DFT results

* wurtzite ZnO (P63mc), Ir on Zn's site, charge 0, spin 3/2, about C3v symmetry, nucleus: Zn with 4 O at 1.97 Å, 3.31 Å from the atom with the most spin, mean of 3 alike: PBEsol on HSE06 geometries (remark: the isotropic part lacks core polarization) isotropic ⁶⁷Zn hyperfine coupling a 0.69 MHz, axial ⁶⁷Zn hyperfine coupling b (A∥ = a + 2b) -0.19 MHz